KNaPdS2 [Cmc21], neutral Na vacancy, 50-atom cell, from the pure elements by hybrid DFT (HSE06) (remark: doubtful: it includes the strain energy of another functional's geometry) => formation energy 2.88 eV
monoclinic Hf6Ni2CO [C2/m] by DFT (r2SCAN) => formation energy -1.05 eV/atom
monoclinic TiMo8(1 0 0) surface [C2/m], 12.0-Å-thick slab by DFT (LDA) => work function 3.90 eV
GdScSb [P4/nmm] by DFT-PBEsol => net magnetic moment 2.34 μB/atom
B19 TiPd [Pmma], Co substituting for Pd, 25% Co by HSEsol => density of states within about 0.4 eV of the Fermi level 0.682 states/eV per atom
Fe13SnGe2 [P4/mmm] by PBEsol+DMFT => largest lasting moment of a d shell in the paramagnet 2.454 μB, largest instantaneous moment of a d shell 2.670 μB
TiSnTaS6 [Cm], sheet, 2 layers by HSE06+D3(BJ) (remark: doubtful) => work function 5.61 eV
tetragonal Sr2PdGa10 [I4/mmm], Ba-for-Sr substitution (BaSr), 1 out of 4 by DFT-PBEsol (remark: doubtful: it relaxed to a cell whose proportions differ from the given one's by over 8%) => substitution energy -0.14 eV
BaPdO3 [C2/m] by hybrid DFT (HSE06) => volume 14.9 Å³/atom
stannite-type Cu2ZnSiTe4, vanadium-for-Zn substitution, 1 out of 5 by r2SCAN+D3(BJ)-ATM => net spin moment of the cell 3 μB, largest spin moment on one atom 2.687 μB
trigonal Cd4Zn4S7Se [P3m1], Cu-for-Zn substitution (CuZn) (site 3 of 4), 1 out of 12 by hybrid DFT (HSE06) => calculated widest gap near the Fermi level 2.095 eV, calculated gap between filled and empty levels 0.000 eV
Zr2TaAu2 [I4/mmm] by hybrid DFT (HSE06) => volume 19.4 Å³/atom
ScTiIr [P31m], W substituting for Ti, 1 in 9 by DFT (r2SCAN) => substitution energy 1.12 eV
orthorhombic CoGeTe [Pbca], neutral Co monovacancy (VCo), 24-site supercell by DFT-PBEsol (remark: doubtful) => net spin moment of the cell 0.448 μB, largest spin moment on one atom 0.063 μB
Sr2NbO4 [I4/mmm] by OFR2 => density of states within about 0.4 eV of the Fermi level 0.367 states/eV per atom
cubic K2LaO6At(1 1 0) surface [Fm-3m], 9.2-Å-thick slab by hybrid DFT (HSE06) => calculated smallest direct gap 1.983 eV